DFT results

Task: estimate the PBEsol result for polar orthorhombic (Pca21) ZrO2 with In on 6.25% of the cation sites and Ta on 6.25% of the cation sites (stress-free, one quasi-random Zr28In2Ta2O64 cell, uniform polarization reversal through the tetragonal structure) (remark: not checked against measurements).
Answer: switching barrier 41.7 meV per formula unit, energy of the reversed state relative to the start, with the dopants left in place -1.3 meV per formula unit and spontaneous polarization (half the charge switched along c) 54.0 μC/cm²

Q: What does r2SCAN give for polar orthorhombic (Pca21) HfO2 with Ta on 12.5% of the cation sites and N on 6.25% of the anion sites (fully relaxed at zero stress, one Hf28Ta4O60N4 special quasirandom structure, uniform switching path that exchanges the polar and spacer layers) (remark: not checked against measurements)?
A: The switching barrier is 67.4 meV per formula unit, the energy of the reversed state relative to the start, with the dopants left in place is 37.9 meV per formula unit and the spontaneous polarization (half the charge switched along c) is 54.1 μC/cm².

Task: estimate the LDA result for polar orthorhombic (Pca21) HfO2 with B on 6.25% of the cation sites and compensating vacancies on 1.56% of the O sites (stress-free, one quasi-random Hf30B2O63 cell, uniform polarization reversal with oxygen crossing the cation planes, through Pbcm) (remark: not checked against measurements).
Answer: switching barrier 217.2 meV per formula unit, energy of the reversed state relative to the start, with the dopants left in place 17.9 meV per formula unit and spontaneous polarization (half the charge switched along c) 72.7 μC/cm²

Task: estimate the r2SCAN+rVV10 result for orthorhombic Pca2_1 Hf0.5Zr0.5O2 doped with Sn on 6.25% of the cation sites, with uncompensated vacancies on 1.56% of the O sites (stress-free, single Hf15Zr15Sn2O63 special quasirandom structure, collective polarization reversal through the Pbcm intermediate with oxygen crossing the cation planes) (remark: not checked against measurements).
Answer: switching barrier 139.7 meV per formula unit, energy of the reversed state relative to the start, with the dopants left in place 2.0 meV per formula unit and spontaneous polarization (half the charge switched along c) 67.6 μC/cm²

Task: estimate the PBEsol result for wurtzite Ga0.75Sc0.25N containing 4.17 at.% indium relative to total cations (zero stress, single Ga34Sc12In2N48 SQS, lowest-energy unconstrained switching path found, 48 f.u. reversed) (remark: not checked against measurements).
Answer: switching barrier 85.8 meV per formula unit

Q: What does PBEsol give for polar orthorhombic (Pca21) Hf0.5Zr0.5O2 with Sn on 18.8% of the cation sites (stress-free, one quasi-random Hf13Zr13Sn6O64 cell, lowest unconstrained path found for polarization reversal in 32 formula units) (remark: not checked against measurements; the saddle is unconfirmed)?
A: The switching barrier is 31.2 meV per formula unit.

Q: What does r2SCAN+rVV10 give for Sr-doped polar orthorhombic HfO2 (Pca2₁) with Sr on 3.12% of cation sites and charge-compensating vacancies on 1.56% of O sites (film orientation (111), biaxial strain +1%, one Hf31SrO63 SQS, switching path: uniform, polar ↔ spacer layer swap) (remark: not checked against measurements; another path to the same state is lower)?
A: The switching barrier is 84.3 meV per formula unit.

Q: What does r2SCAN+rVV10 give for polar orthorhombic ZrO2 (space group 29) with a cation-site Ti fraction of 6.25% (film orientation (001), biaxial strain 0%, one Zr30Ti2O64 SQS, switching path: uniform, polar ↔ spacer layer swap) (remark: not checked against measurements)?
A: The switching barrier is 36.8 meV per formula unit, the energy of the reversed state relative to the start, with the dopants left in place is 0.0 meV per formula unit and the spontaneous polarization (half the charge switched along c) is 52.3 μC/cm².

Task: estimate the HSE06 on r2SCAN+rVV10 geometries result for polar orthorhombic HfO2 (space group 29) with a cation-site Ti fraction of 6.25% ((111) film, +1% biaxial strain, Hf30Ti2O64 SQS cell, homogeneous polarization switching via Pbcm with O crossing the cation planes) (remark: not checked against measurements).
Answer: switching barrier 192.5 meV per formula unit

Task: estimate the r2SCAN result for wurtzite AlN containing 4.17 at.% boron relative to total cations ((0001) film, εxx = εyy = -2%, single SQS cell (Al46B2N48), lowest unconstrained switching pathway found, 48 f.u. switched) (remark: not checked against measurements).
Answer: switching barrier 90.8 meV per formula unit

Q: What does HSE06 on r2SCAN+rVV10 geometries give for polar orthorhombic (Pca21) HfO2 with In on 3.12% of the cation sites and Nb on 3.12% of the cation sites (stress-free, one Hf30InNbO64 SQS, homogeneous ferroelectric reversal along the tetragonal-mediated path) (remark: not checked against measurements)?
A: The switching barrier is 71.7 meV per formula unit.

Q: What does r2SCAN+rVV10 give for wurtzite Al0.67Sc0.33N containing 4.17 at.% yttrium relative to total cations (zero stress, single Al30Sc16Y2N48 SQS, lowest-energy unconstrained switching path found, 48 f.u. reversed) (remark: not checked against measurements)?
A: The switching barrier is 61.8 meV per formula unit.